Calculated properties

W2Mo2S7Se in Pm / WC / hole mass (harmonic mean over directions): 0.705 m_e
tetragonal lanthanum vanadate in I4_1/amd / LDA (remark: doubtful) / hole mass (harmonic mean over directions): 1.448 m_e
Ta2O5 in Pmmn / PBEsol / hole mass (harmonic mean over directions): 2.195 m_e
tetragonal BiOI in P4/nmm / PBE / hole mass (harmonic mean over directions): 0.618 m_e
orthorhombic Zn3SeTe2 in Cmc2_1 / vdW-DF-cx / hole mass (harmonic mean over directions): 0.202 m_e
Si2C3 in I-4m2, +2.4% uniaxial strain along [001] / LDA / hole mass (harmonic mean over directions): 0.538 m_e / energy relative to the unstrained cell: 7.449 meV/atom / uniaxial stress, positive in tension: 11.02 GPa
monoclinic Sn2Si2SO7 in Cm / PBE (remark: doubtful) / hole mass (harmonic mean over directions): 1.049 m_e
monoclinic ScCu2InO4 in P2/m, (001) biaxial strain, ε = +0.5% / mBJ (remark: doubtful) / hole mass (harmonic mean over directions): 4.427 m_e
monoclinic SnPbSSe in Pm, -2.25% strain applied along the [010] axis / TPSS (remark: doubtful: the k-points may have missed a band edge, or a crossing of bands) / hole mass (harmonic mean over directions): 0.501 m_e
monoclinic tin dioxide in C2/c / GLLB-SC (remark: doubtful) / hole mass (harmonic mean over directions): 2.218 m_e
tetragonal Pb2ZrHfO6 in P4mm / r²SCAN / hole mass (harmonic mean over directions): 0.580 m_e
MgTiGeO5 in Amm2 / r2SCAN+rVV10 (remark: doubtful) / hole mass (harmonic mean over directions): 1.121 m_e
rhombohedral H2TaNbO6 in R32 / LDA / hole mass (harmonic mean over directions): 0.738 m_e
Al4N3Cl3, 2D sheet / LDA / hole mass (harmonic mean over directions): 2.215 m_e
Pb2SSe in P3m1 / GLLB-SC / hole mass (harmonic mean over directions): 0.315 m_e
monoclinic Al4P3As in Cm / SCAN / hole mass (harmonic mean over directions): 0.331 m_e
tetragonal LuYAl2O6 in P4/mmm / PBE / hole mass (harmonic mean over directions): 0.756 m_e
monoclinic Sn3GeO4 in Cm / PBEsol (remark: doubtful: the cell's symmetry or starting geometry may have kept it from a lower structure) / hole mass (harmonic mean over directions): 0.971 m_e
Bi5SbTe9, sheet / PBEsol (remark: doubtful) / hole mass (harmonic mean over directions): 1.093 m_e
monoclinic indium germanate, pressure: 3 GPa / revPBE / hole mass (harmonic mean over directions): 1.327 m_e
gallium telluride, 2D sheet, in the unit cell of GaSe / PBEsol / hole mass (harmonic mean over directions): 0.169 m_e
rhombohedral CaAl2ZrO6 in R32 / PBE / hole mass (harmonic mean over directions): 1.002 m_e
orthorhombic AlB5N6 in Amm2 / GFN1-xTB (tight binding) (remark: doubtful: it relaxed to a cell whose proportions differ from the given one's by over 8%) / hole mass (harmonic mean over directions): 1.802 m_e
AlGaMgO4 in R3m, +2.4% biaxial strain in the (11-20) plane, other dimensions held / PBEsol / hole mass (harmonic mean over directions): 1.348 m_e / energy relative to the unstrained cell: 13.06 meV/atom / mean in-plane stress, positive in tension: 8.382 GPa